{"compound": "FeGeF6", "space_group": "R-3", "method": "PET-OMat-S (machine-learned potential)", "compression modulus [GPa]": 23}
{"compound": "Li6PO5I", "space_group": "F-43m", "method": "SOGGA", "compression modulus [GPa]": 62}
{"compound": "LaIn2HgSi", "space_group": "I4mm", "method": "PET-OMat-S (machine-learned potential)", "compression modulus [GPa]": 50}
{"compound": "BaAuGa3", "space_group": "I4mm", "method": "PET-OMat-S (machine-learned potential)", "compression modulus [GPa]": 50}
{"compound": "Ta2Mo2CN", "space_group": "Imm2", "method": "PET-OMat-S (machine-learned potential)", "compression modulus [GPa]": 224}
{"compound": "cubic NaLi2P", "space_group": "Fm-3m, #225", "method": "vdW-DF-cx", "compression modulus [GPa]": 38}
{"compound": "rhombohedral Y2NS", "space_group": "R3m, #160", "method": "PET-OMat-S (machine-learned potential)", "compression modulus [GPa]": 108}
{"compound": "CdTiWO6", "space_group": "P312", "method": "PET-OMAD-S+D3(BJ) (machine-learned potential)", "compression modulus [GPa]": 135}
{"compound": "BaAg2SiS4", "space_group": "I222", "method": "SevenNet-0 (machine-learned potential)", "compression modulus [GPa]": 35}
{"compound": "SiGeS2Se2", "space_group": "P21", "method": "PET-OMAD-S+D3(BJ) (machine-learned potential)", "compression modulus [GPa]": 20}
{"compound": "orthorhombic Mo2In3Sb", "space_group": "Fmm2, #42", "method": "HSE06", "compression modulus [GPa]": 102}
{"compound": "MgGa2PbN4", "space_group": "I-42m", "method": "r2SCAN", "compression modulus [GPa]": 151}
{"compound": "BaPdAlSi2", "space_group": "I4mm", "method": "HSE06", "compression modulus [GPa]": 76}
{"compound": "trigonal CsRb3Na2P2", "space_group": "P3m1, #156", "method": "PBEsol", "compression modulus [GPa]": 14}
{"compound": "AlIn2GaPSb3", "space_group": "Pm", "method": "PBEsol", "compression modulus [GPa]": 50}
{"compound": "Hf2SnPbO8", "space_group": "C2", "method": "PBEsol", "compression modulus [GPa]": 190}
{"compound": "BaSr3Li4Sb4", "space_group": "C2/m", "method": "PBEsol", "compression modulus [GPa]": 35}
{"compound": "CdMg2S2O", "space_group": "Cm", "method": "MACE-MPA-0 (machine-learned potential)", "compression modulus [GPa]": 59}
{"compound": "rhombohedral PtPbF6", "space_group": "R-3, #148", "method": "r2SCAN", "compression modulus [GPa]": 20}
{"compound": "cubic Co3NiFe4", "space_group": "Im-3m, #229", "method": "PBEsol", "compression modulus [GPa]": 212}
{"compound": "tetragonal CuAl3P2Se2", "space_group": "P-4m2, #115", "method": "PBEsol", "compression modulus [GPa]": 79}
{"compound": "rhombohedral Y2Ir3Ga", "space_group": "R-3m, #166", "method": "PBEsol", "compression modulus [GPa]": 180}
{"compound": "VIrGe", "space_group": "F-43m", "method": "LDA", "compression modulus [GPa]": 216}
{"compound": "Ag4SSe", "space_group": "P4mm", "method": "PBEsol", "compression modulus [GPa]": 28}
{"compound": "orthorhombic K5ClI4", "space_group": "Immm, #71", "method": "PET-MAD-S 1.6 (machine-learned potential)", "compression modulus [GPa]": 13}
{"compound": "trigonal BaCaZn2Pb2", "space_group": "P-3m1, #164", "method": "PET-OMAD-S (machine-learned potential)", "compression modulus [GPa]": 34}
{"compound": "monoclinic PdSO4", "space_group": "C2/c, #15", "method": "PBEsol", "compression modulus [GPa]": 27}
{"compound": "tetragonal Sr2TeH2", "space_group": "I4/mmm, #139", "method": "PET-MAD-S 1.6+D3(BJ) (machine-learned potential)", "compression modulus [GPa]": 38}
{"compound": "CsRbLi2S2", "space_group": "P4mm", "method": "PBEsol", "compression modulus [GPa]": 23}
{"compound": "orthorhombic MoWO5", "space_group": "Amm2, #38", "method": "PBEsol", "compression modulus [GPa]": 236}
{"compound": "monoclinic Sr2Ta2O7", "space_group": "C2/m, #12", "method": "PBEsol", "compression modulus [GPa]": 89}
{"compound": "orthorhombic In2AlAs2Bi", "space_group": "Imm2, #44", "method": "PBEsol", "compression modulus [GPa]": 51}